crystal  symmetry  case  theory  remark  result
rhombohedral KSmS<sub>2</sub> (11-20) surface  R-3m  4.1 Å thick  v2-sregTM  -  ionization energy 4.8 eV
tetragonal NpNi<sub>2</sub>Si<sub>2</sub>  I4/mmm  Vac<sub>Si</sub><sup>0</sup>, 40 atoms per supercell  GGA-PBEsol  doubtful  density of states within about 0.4 eV of the Fermi level 1.685 states/eV per atom; spin polarisation near the Fermi level 1.23 %; net spin moment of the cell 0.388 μB
triclinic La<sub>6</sub>BiSb<sub>3</sub>Te<sub>2</sub>  P-1  Y<sub>La</sub> (next to 1 Bi, 3 Sb and 2 Te), 1 in every 18 substituted  HSE  -  substitution energy 0.5 eV
tetragonal Ca<sub>2</sub>CoNi<sub>3</sub>P<sub>4</sub>  P-4m2  Vac<sub>Co</sub><sup>0</sup>, 40-atom supercell, referenced to the pure elements  SevenNet-0 (machine-learned potential)  -  formation energy 1.0 eV
monoclinic Ti<sub>4</sub>TaW<sub>13</sub>  Cm  pair in the middle configuration  r²SCAN  -  density of states within about 0.4 eV of the Fermi level 0.750 states/eV per atom
hexagonal ZrIrP (10-10) surface  P-62m  22.1 Å thick  MVS  -  density of states within about 0.2 eV of the Fermi level 0.487 states/eV per atom
Sr2TiOsO6  Fm-3m  F substituting for O, 1 in 18  r²SCAN  -  substitution energy -0.4 eV
Pt5AgZn6  Cmmm  neutral Pt vacancy (site 1 of 3), 36-atom cell, from the pure elements  r²SCAN  -  formation energy 1.8 eV
Cu5Al2  R-3m  (0001) surface, 14.3 Å film  GGA-PBEsol  -  surface energy 1.7 J/m²
monoclinic Sn<sub>2</sub>PtS<sub>6</sub>  C2/m  sheet, layer count 2  rev-vdW-DF2  -  ionization energy 6.5 eV
monoclinic LiMgCl<sub>2</sub>Br  P2<sub>1</sub>/m  -  GGA-PBEsol  -  volume 22 Å³ per atom
tetragonal NaZnSb  P4/nmm  Zn<sub>Na</sub><sup>0</sup>, 24-atom supercell at -1.5% equibiaxial strain parallel to (001), pure elements as reservoirs  GGA-PBEsol  -  formation energy 1.8 eV